GGA-PBEsol predicts that defective WZ ZnO with an uncompensated vacancy fraction of 2.08% on the O sublattice (free of stress, Zn48O47 per cell, coherent 180° polarization switching through the hexagonal layered form) (remark: not checked against measurements) has a switching barrier of 122.7 meV per formula unit, an energy of the reversed state relative to the start, with the dopants left in place of 0.0 meV per formula unit and a spontaneous polarization (half the charge switched along c) of 86.3 μC/cm².
GGA-PBEsol predicts that wurtzite Al0.75Sc0.25N doped with 12.5% B on the cation sites (fully relaxed, one Al30Sc12B6N48 SQS, uniform switching through the layered hexagonal (P6_3/mmc) structure) (remark: not checked against measurements) has a switching barrier of 151.4 meV per formula unit and an energy of the reversed state relative to the start, with the dopants left in place of 12.0 meV per formula unit.
DFT-LDA gives polar orthorhombic (Pca21) HfO2 with Al on 12.5% of the cation sites and F on 6.25% of the anion sites (no applied stress, one quasirandom Hf28Al4O60F4 supercell, single-domain homogeneous reversal by way of the T phase (P4_2/nmc)) (remark: not checked against measurements; a more distorted form of the stress-free polar phase is lower; the tetragonal structure is distorted) a switching barrier of 48.1 meV per formula unit, an energy of the reversed state relative to the start, with the dopants left in place of 26.6 meV per formula unit and a spontaneous polarization (half the charge switched along c) of 45.7 μC/cm².
HSE06 on r²SCAN+rVV10 geometries predicts that polar orthorhombic (space group No. 29) ZrO2 co-substituted with Y (6.25% of cation sites) and Ti (3.12% of cation sites) plus compensating O-site vacancies (1.56% of O sites) (σ = 0, Zr29Y2TiO63 SQS (one configuration), homogeneous P reversal through Pbcm, O anions traversing the metal planes) (remark: not checked against measurements) has a switching barrier of 149.8 meV per formula unit.